When orthorhombic Al$_{5}$IrNiLa (space group Imm2) is calculated with r²SCAN, the net magnetic moment μ is 0.00 Bohr magnetons per atom.
When orthorhombic HgCu (space group Pnma) is calculated with r²SCAN, the V/N is 16.6 A^3/atom.
We ran r²SCAN on orthorhombic Cd$_{7}$Sc (space group Cmcm) and found that its charge-current spin polarization P$_{j}$ (majority spin positive) is 0.0 %, its lowest intraband plasma frequency over all polarization directions is 4.11 eV, its largest plasma energy ħω_p along any direction is 4.37 eV, its ρ$_{0λ}$ is 17.9 10⁻¹⁶ Ω m², its ρ$_{0λ}$ along the optimal transport axis is 17.3 10⁻¹⁶ Ω m² and its resistivity times electron mean free path along the axis where the product is largest is 18.2 10⁻¹⁶ Ω m².
When Ni2CrO3 (space group Immm) is calculated with r2SCAN+U, the maximum local magnetic moment is 3.08 μB, the volume magnetization μ$_{0M}$ is 0.00 T and the energy of the lowest non-ferromagnetic order relative to the ferromagnetic state is -120 meV per magnetic atom.
When tetragonal SrAg$_{2}$SiS$_{4}$ (space group I-42m) is calculated with r²SCAN, the heat of formation is -1.02 eV atom⁻¹.
We ran r²SCAN on tetragonal Ag$_{2}$CuY$_{2}$ (space group I4/mmm) and found that its density ρ is 7.19 g/cc, its formation energy ΔE$_{cp}$ relative to the most competing phases is 47 meV/atom, its cohesive energy (E$_{coh}$) is 3.83 eV atom⁻¹ and its electronic density of states at the Fermi level N(E$_{F}$) is 0.70 per eV per atom.
When rock-salt SrPo is calculated with r2SCAN+rVV10, the net magnetic moment μ is 0.00 Bohr magnetons per atom.
We ran at 0 K, r2SCAN on monoclinic NbScO$_{3}$F$_{2}$ (space group Pc) and found that its maximum r$_{ij}$^S is 17.39 pm/V, its maximum clamped electro-optic figure of merit n³r is 130.2 pm/V and its highest ratio of constant-strain n³r to relative permittivity along the field is 12.15 pm/V.
When hexagonal PdRe$_{3}$ (space group P6$_{3}$/mmc) is calculated with anisotropic Eliashberg theory in r2SCAN, the r2SCAN superconducting critical temperature from the anisotropic Eliashberg equations is 0.2 K.
We ran r2SCAN+rVV10 on tetragonal TlCsF$_{2}$ (space group P4mm) and found that its V/N is 23.4 A^3/atom.
We ran r²SCAN on LiPt2Cu (space group P63/mmc) and found that its ρ(300 K) for 8 nm × 8 nm wire from r2SCAN is 7.7 μΩ·cm.
When orthorhombic PdZrHfN (space group Cmcm) is calculated with r²SCAN, the V/N is 15.2 A^3/atom.
We ran r2SCAN+rVV10 on tetragonal PdRbH$_{2}$ (space group P4/mmm) and found that its density ρ is 5.33 g/cc, its formation energy ΔE$_{cp}$ relative to the most competing phases is 53 meV/atom, its cohesive energy (E$_{coh}$) is 2.73 eV atom⁻¹ and its electronic density of states at the Fermi level N(E$_{F}$) is 0.11 per eV per atom.
When trigonal Tl$_{5}$Ca$_{2}$N (space group P-3m1) is calculated with r2SCAN+rVV10, the charge-current spin polarization P$_{j}$ (majority spin positive) is 0.0 %, the rms electron velocity at the Fermi level is 7.09 10⁵ m/s, the lowest intraband plasma frequency over all polarization directions is 0.22 eV, the ρ$_{0λ}$ is 23.9 10⁻¹⁶ Ω m², the ρ$_{0λ}$ along the optimal transport axis is 16.0 10⁻¹⁶ Ω m² and the largest plasma energy ħω_p along any direction is 5.02 eV.
When tetragonal CuSrSeF (space group P4/nmm) is calculated with r²SCAN, the dn_avg/dP is 1.49 10⁻³ per GPa, the max. stress optical coefficient (SOC) is 23.4 per TPa and the maximum acousto-optic figure of merit M$_{2}$ for longitudinal waves is 4.99 10⁻¹⁵ s³/kg.
When tetragonal La$_{4}$AsO$_{4}$I (space group P4/mmm) is calculated with r2SCAN+rVV10, the calculated bandgap is 0.23 eV.